{"formula": "Pnma SrCaGe(001) covered by I4₁/amd tin(110)", "xc": "r2SCAN+rVV10 with HSE06 band edges", "remark": "this method failed a lab check: a barrier's change between two metals on one substrate", "electron barrier height [eV]": 0.57, "hole barrier height [eV]": 0.28}
{"formula": "I222 Ag₂BaSnSe₄(001) grown on Fm-3m sodium bromide (110)", "xc": "r2SCAN+rVV10", "work per unit area to separate the interface into two free surfaces [J/m^2]": 0.30, "minimum interfacial distance [Å]": 2.98, "interface dipole (ID) [eV]": 0.97}
{"formula": "P-3m1 nickel ditelluride (0001) grown on P-6m2 tungsten mononitride (0001)", "xc": "r2SCAN+rVV10", "work per unit area to separate the interface into two free surfaces [J/m^2]": 2.58, "minimum interfacial distance [Å]": 2.67, "interfacial contact potential [eV]": -0.60}
{"formula": "Pbca palladium disulfide (001) grown on P4/nmm bismuth oxychloride (001)", "xc": "r2SCAN+rVV10", "work per unit area to separate the interface into two free surfaces [J/m^2]": 0.38, "minimum interfacial distance [Å]": 3.33, "interface dipole (ID) [eV]": -0.17}
{"formula": "Pt on AlN(10-10)", "experimental value": "Pt on AlN: Schottky barrier for electrons = 0.9 eV (film, 293 K, apparent barrier, ideality factor 5.5, Si-doped n-type, 2 nm GaN cap, forward I-V)", "xc": "r2SCAN with HSE06 band edges", "remark": "this method failed its lab check", "electron barrier height [eV]": 3.62, "hole barrier height [eV]": 1.98}
{"formula": "film of I-42d silver aluminum telluride (110) on F-43m indium arsenide (110)", "xc": "r2SCAN+rVV10 with HSE06 band edges", "remark": "not checked against measurements", "valence band offset ΔEv (positive if lower in InAs) [eV]": -0.23, "conduction band offset ΔEc (positive if lower in InAs) [eV]": 1.44}
{"formula": "Fm-3m LiBr(100) on P63/mmc YCuO2(10-10)", "xc": "r2SCAN+rVV10 with HSE06 band edges", "valence band offset ΔEv (positive if lower in YCuO₂) [eV]": -1.40, "conduction band offset ΔEc (positive if lower in YCuO₂) [eV]": 0.80}
{"formula": "Au₃In/3C-SiC(001) contact", "xc": "DFT-r2SCAN", "interface energy [J/m^2]": 0.87}
{"formula": "P4/nmm Ta₂Se(001) grown on P6₃/mmc gallium selenide (0001)", "xc": "r2SCAN+rVV10", "remark": "this method failed a lab check: work of separation", "work per unit area to separate the interface into two free surfaces [J/m^2]": 0.36}
{"formula": "Fd-3m ZrW₂(100) grown on I4₁/a barium molybdate (001)", "xc": "r2SCAN+rVV10", "remark": "this method failed a lab check: work of separation", "work per unit area to separate the interface into two free surfaces [J/m^2]": 2.31}
{"formula": "Cmcm SnSe(010) on P63mc BeO(10-10)", "xc": "r2SCAN+rVV10", "work per unit area to separate the interface into two free surfaces [J/m^2]": 0.48, "minimum interfacial distance [Å]": 2.78, "interface dipole (ID) [eV]": 0.24}
{"formula": "F-43m copper(I) iodide (110) grown on P-4m2 InGaAs₂(112) [zincblende (110)], fit 2", "xc": "r2SCAN+rVV10", "reversible work per unit area to separate the interface into two free surfaces [J/m^2]": 0.90, "minimum distance across the interface [Å]": 2.31, "interfacial dipole step Δ_dip [eV]": -0.06}
{"formula": "a-Al₀.₅Ta₀.₅O₁.₇₁N₀.₁₉/single-layer molybdenum diselenide gate stack", "xc": "DFT-r2SCAN", "remark": "a learned potential made the glass; this method failed its lab check", "ρ (insulator) [g/cm^3]": 5.734, "high-frequency dielectric constant of the insulator": 3.684}
{"formula": "a-Al₂O₃–largely disordered La₃Hf interface, with 4.5 interfacial O atoms per nm²", "xc": "DFT-r2SCAN", "remark": "a learned potential made the glass; this method failed its lab check", "Φm,eff [eV]": 2.893}
{"formula": "Pbcn calcium metaniobate (100) grown on P6₃/mmc tungsten diselenide (0001)", "xc": "r2SCAN+rVV10", "work per unit area to separate the interface into two free surfaces [J/m^2]": 0.34, "minimum interfacial distance [Å]": 3.06, "interface dipole (ID) [eV]": -0.65}
{"formula": "F-43m cadmium telluride (100) grown on Pm-3m Mg₃NF₃(100)", "xc": "r2SCAN+rVV10", "work per unit area to separate the interface into two free surfaces [J/m^2]": 0.47, "minimum interfacial distance [Å]": 2.35, "interface dipole (ID) [eV]": 1.01}
{"formula": "Zr2Cu on InGaAs2(110)", "xc": "r2SCAN with HSE06 band edges", "remark": "this method failed its lab check", "electron barrier height [eV]": 0.02, "hole barrier height [eV]": 0.50}
{"formula": "junction between strontium zirconate and Ba₀.₅Pb₀.₅HfO₃, strained to Ba₀.₅Pb₀.₅HfO₃ (001)", "xc": "a dielectric-dependent hybrid with spin–orbit coupling", "remark": "this method failed a lab check: barrier for electrons", "conduction band offset ΔEc (positive if lower in SrZrO₃) [eV]": -0.660}
{"formula": "tetraberyllium boride/AlGaN₂(10-10) contact", "xc": "DFT-r2SCAN", "interface energy [J/m^2]": 0.62}
{"formula": "trimolybdenum silicide/silicon(110) contact, with interfacial Be", "xc": "r2SCAN with HSE06 band edges", "remark": "this method failed its lab check", "electron barrier height [eV]": 0.50, "hole barrier height [eV]": 0.62}
{"formula": "film of P3₁21 germanium dioxide (10-11) on P2₁/c lanthanum oxyorthosilicate (100)", "xc": "r2SCAN+rVV10 with HSE06 band edges", "valence band offset ΔEv (positive if lower in La₂SiO₅) [eV]": -1.81, "conduction band offset ΔEc (positive if lower in La₂SiO₅) [eV]": -2.62}
{"formula": "NbSn₂/Cd₂SeTe(110) contact", "xc": "r2SCAN with HSE06 band edges", "remark": "this method failed its lab check", "electron barrier height [eV]": 0.12, "hole barrier height [eV]": 0.97}
{"formula": "Fm-3m TiC(100) on R-3m NaScO2(10-14)", "xc": "r2SCAN+rVV10 with HSE06 band edges", "remark": "this method failed a lab check: a barrier's change between two metals on one substrate", "electron barrier height [eV]": 3.24, "hole barrier height [eV]": 2.54}
{"formula": "In0.9375Al0.0625P/InAs0.4375P0.5625 on InP(001)", "xc": "HSE06 with spin–orbit coupling", "conduction band offset ΔEc (positive if lower in In₀.₉₃₇₅Al₀.₀₆₂₅P) [eV]": -0.284, "valence band offset ΔEv (positive if lower in InAs₀.₄₃₇₅P₀.₅₆₂₅) [eV]": -0.303, "calculated band gap of In₀.₉₃₇₅Al₀.₀₆₂₅P [eV]": 1.483, "calculated band gap of InAs₀.₄₃₇₅P₀.₅₆₂₅ [eV]": 0.896}
{"formula": "P63mc InN(10-10) on P63mc GaN(11-20)", "experimental value": "the interface of GaN with InN: conduction band offset = 1.97 eV (in size, cleaved heterojunction); the interface of InN with GaN (wurtzite): valence band offset = 0.59 eV (InN's edge is the higher, film, GaN grown on InN, c-plane sapphire substrate, XPS)", "xc": "r2SCAN+rVV10 with dielectric-dependent hybrid r2SCAN band edges", "remark": "this method missed its lab check", "valence band offset ΔEv (positive if lower in GaN) [eV]": 0.86, "conduction band offset ΔEc (positive if lower in GaN) [eV]": -2.06}
{"formula": "PtSn on GaAs(001)", "xc": "r2SCAN with HSE06 band edges", "remark": "this method failed its lab check", "electron barrier height [eV]": 0.76, "hole barrier height [eV]": 0.47}
{"formula": "ruthenium(0001)/Pb-terminated lead titanate (100) (tetragonal perovskite structure) interface", "xc": "r2SCAN+rVV10", "remark": "this method failed a lab check: a work of adhesion's change between two substrates", "reversible work per unit area to separate the interface into two free surfaces [J/m^2]": 1.20, "work of adhesion (limited to the metal's work of cohesion) [J/m^2]": 1.20, "contact angle θ [degrees]": 129}
{"formula": "lanthanum/InGaP₂(110) contact", "xc": "DFT-r2SCAN", "interface energy [J/m^2]": -3.36}
{"formula": "HfGe on AlGaSb2(001)", "xc": "DFT-r2SCAN", "interface energy [J/m^2]": 0.87}
{"formula": "P4/mbm Hf₃Si₂(110) grown on I-4 zinc thiogallate (100)", "xc": "r2SCAN+rVV10", "remark": "this method failed a lab check: work of separation", "work per unit area to separate the interface into two free surfaces [J/m^2]": 2.72}
{"formula": "P63/mmc Hf(10-10) on P63mc ZnO(10-10)", "xc": "r2SCAN+rVV10", "minimum interfacial distance [Å]": 1.97, "interface dipole (ID) [eV]": -0.40}
{"formula": "junction between In₀.₆₂₅Ga₀.₃₇₅As₀.₃₇₅P₀.₆₂₅ and AlAsP (P content 31.25%), strained to GaAs (001)", "xc": "HSE06 with spin–orbit coupling", "conduction band offset ΔEc (positive if lower in In₀.₆₂₅Ga₀.₃₇₅As₀.₃₇₅P₀.₆₂₅) [eV]": 0.142, "valence band offset ΔEv (positive if lower in AlAs₀.₆₈₇₅P₀.₃₁₂₅) [eV]": 0.511, "calculated band gap of In₀.₆₂₅Ga₀.₃₇₅As₀.₃₇₅P₀.₆₂₅ [eV]": 1.278, "calculated band gap of AlAs₀.₆₈₇₅P₀.₃₁₂₅ [eV]": 1.930}